formula & space group & case & theory & remark & result \\
\hline
reaction Ni(Me-amd)* → Ni(CH3NC(CH3)NCH2)* + H* on Ni/Si-terminated NiSi(111) & - & Me-amd: N,N'-dimethylacetamidinate & rev-vdW-DF2 & this method puts whole depositions too far uphill & surface reaction energy ΔE, each adsorbate in its own cell -0.38 eV \\
perovskite SrHfO3 with 1 Mg for Hf and 2 La for Sr in 8 formula units & - & lowest arrangement found, stress-free, space group P1, pseudocubic axes a ≤ b ≤ c, single domain at 0 K and fixed strain & DFT (PBEsol) & the same calculation in r2SCAN+rVV10 missed its lab check & avg. static dielectric constant κ 28.5; static dielectric constant ε_0 in the a direction 29.1; static dielectric tensor component ε_bb 28.2; static dielectric tensor component ε_cc 28.3 \\
amorphous SiO2 with a surface OH concentration of 4.1 per nm² & - & reaction O-H* + SiMe3(NC4H8) → O-SiMe2(NC4H8)* + CH4 (first ligand exchange), 1.45 nm² cell & transition-state theory on HSE06-D3(BJ)//r²SCAN+rVV10 & r2SCAN+rVV10 missed its lab check on barriers; a barrierless path may exist; one patch of a glass that a learned potential made; the reference surface relaxed to a lower form & log10 k_ads→TS (k in s⁻¹) at 100 °C -8.3; log10 k_ads→TS (k in s⁻¹) at 200 °C -3.9; log10 k_ads→TS (k in s⁻¹) at 300 °C -1.1; log10 k_ads→TS (k in s⁻¹) at 400 °C 0.9 \\
underdense amorphous InGaZnO4 of density 5.53 g/cm³ & - & O atom (neighbours Zn at 1.95 Å (which has 4 O), Zn at 1.95 Å (4 O), Zn at 2.02 Å (4 O), Zn at 2.04 Å (4 O); 3.45 Å from the defect) at an O vacancy (charge 0; the missing O was bonded to 1 In, 1 Ga and 1 Zn; nearest metals Zn at 1.4 Å, Ga at 1.7 Å, In at 1.9 Å, Zn at 2.8 Å and Zn at 3.4 Å) & r²SCAN with a full core hole & such values missed their lab check; a learned potential made the glass & defect-induced shift of the same atom's O K-edge onset -0.12 eV; O K-edge XAS centroid shift vs. the same atom in the defect-free structure 0.30 eV \\
diamond cubic Si & - & Ca on a lattice site (CaSi) & DD-RSH-CAM & a charge may not be stable; not converged with the cell's size & (+/0) charge transition level above the VBM 0.43 eV; donor ionization energy (+/0) 0.66 eV; acceptor ionization energy (0/-) 0.59 eV; (0/-) charge transition level below the CBM 0.50 eV; (-/2-) charge transition level above the VBM 0.90 eV; (-/2-) charge transition level below the CBM 0.19 eV \\
elementary step RuO2* → RuO* + O* on C-covered Ru(0001) with 3.9 preadsorbed C atoms per nm² & - & 1.02 nm² cell & harmonic transition-state theory on optB88-vdW//rev-vdW-DF2 & the same calculation in rev-vdW-DF2 missed its lab check on clean surfaces' barriers; the search may have missed a lower arrangement of the layer; any barrier to entering the layer is left out & log10(reaction probability per collision from the gas) at 300 °C, site blocking by the layer ignored 0.0 \\
hydroxylated m-ZrO2(-111) with 4.5 × 10¹⁴ bridging OH/cm² & - & reaction O-H* + MoCl5 → O-MoCl4* + HCl at a full inhibitor layer of butanethiol (bound by BuSH + OH* → C4H9S* + H2O; 3.0 per nm²), 1.33 nm² cell, gas at 10 Pa & transition-state theory on rev-vdW-DF2//r²SCAN+rVV10 & not checked against measurements; from a constrained structure, not a true saddle; with estimated vibrations & common logarithm of the net per-site reaction rate in s⁻¹ at 250 °C, competition from other reactions ignored -3.5; common logarithm of the net per-site reaction rate in s⁻¹ at 400 °C, competition from other reactions ignored 0.3; common logarithm of the net per-site reaction rate in s⁻¹ at 550 °C, competition from other reactions ignored 1.1 \\
the reaction cyclo[CH(O)CH2CH2CHCHCH2CH2CH]* + O* → cyclo[CCH2CH2CHCH(O)CH2CH2CH]* + OH* on Ir(211) & - & - & optB88-vdW//rev-vdW-DF2 & not checked against measurements & surface reaction energy ΔE, each adsorbate in its own cell -0.32 eV \\
the aqueous cleavage of the Si-O bond of Si(OH)3-OCH3 (a cluster model of deposited SiO2) by acid hydrolysis with H3O⁺ & - & 3 further explicit waters, etchant at 1 mol/L, associative path & ωB97M-V/SMD//B3LYP-D4 & this method missed its lab check; probably too high, as the hydronium must stay beside the bond & gas-phase electronic contribution to ΔG‡ at 25 °C -45.3 kJ mol⁻¹; contribution of implicit solvation to the free energy of activation at 25 °C 42.3 kJ mol⁻¹; ZPE correction to the activation free energy at 25 °C 10.6 kJ mol⁻¹; thermal correction to ΔH‡ at 25 °C (ZPE not included) -6.1 kJ mol⁻¹; −TΔS‡ at 25 °C 65.6 kJ mol⁻¹ \\
substrate-free HfO2 film with a thickness of 6 cation layers, cut parallel to the (100) plane of the polar Pca21 crystal & - & polar axis c, with 1 HF taken up on each face per 25 Å² cell & HSE06 on r²SCAN+rVV10 geometries & not checked against measurements; sensitive to the arrangement of H; the k-mesh can miss a band edge & ionisation potential averaged over the two faces 8.79 eV; mean electron affinity of the two faces 2.67 eV; calculated energy gap (counting any surface states) 6.1 eV \\
splitting of chemisorbed HN(CH3)2 into adsorbed N(CH3)2 and a hydrogen adatom on Al-terminated Al3Ti(110) & - & - & harmonic transition-state theory on rev-vdW-DF2 & this method missed its lab check on barriers & lg(k_fwd/s⁻¹) at 200 °C 3.1; lg(k_fwd/s⁻¹) at 300 °C 4.9; lg(k_fwd/s⁻¹) at 400 °C 6.2; log₁₀(k_−1/s⁻¹), reverse step, per site with θ = 1 for each reacting adsorbate, T = 300 °C 3.0; log10 of the reaction probability per incident gas molecule at 300 °C -2.6 \\
AlRu & Pm-3m & brittle cleavage parallel to the (310) crystallographic plane, cut between atomic planes 0.94 Å apart, with Ru and Al outermost on both sides & r²SCAN+rVV10 on r²SCAN geometries & not checked against measurements; r2SCAN probably overstates the clean faces' magnetism & relaxed work of separation W_sep in the 1×1 surface cell (both surfaces combined) 5.88 J/m²; unrelaxed cleavage energy (total for both faces) 6.45 J/m²; maximum traction under rigid separation (estimated at the r2SCAN peak-traction opening) 37.0 GPa \\
fluorinated wurtzite ZnO(10-10), with 11.9 F per nm² & - & Cl atom (in Cl3Hf; bonded to Hf, and to Zn of the surface) of reacted HfCl4 (split into Cl3Hf (on F, O and Zn) and Cl (on Zn)), coverage 0.75 per nm² & r²SCAN ΔSCF on r²SCAN+rVV10 geometries & its lab check passed, but had no case like this; the surface is metastable, as it has a lower form; other products may be lower & Cl 2p3/2 binding energy (referenced to the vacuum level of the adsorbate-free surface, calibrated to one measured line) 205.87 eV \\
periclase (MgO) & - & substitutional Pb impurity at the Mg site (PbMg) & r²SCAN with HSE06 band edges & spin-orbit coupling matters here, and is left out; the host's gap may be too narrow & (+/0) charge transition level above the VBM 3.15 eV; donor ionization energy (+/0) 3.39 eV \\
polar orthorhombic Hf0.5Zr0.5O2 with Si substituting for 6.25% of the cations & - & clamped to the polar phase's (001) plane at -2% biaxial strain, in its own lowest orientation, one quasi-random Hf15Zr15Si2O64 cell & HSE06 on r²SCAN+rVV10 geometries & not checked against measurements & energy relative to the polar o-phase (Pca2_1) film -4.8 meV per formula unit \\
aqueous-phase Si–H bond breaking induced by F⁻ in the Si(SiH3)2(OH)–H cluster representing Si & - & 3 further explicit waters, etchant at 1 mol/L, associative path & B3LYP-D4/C-PCM & this method missed its lab check & rise in G at 25 °C evaluated between the same two points as the ωB97M-V barrier 93.7 kJ mol⁻¹ \\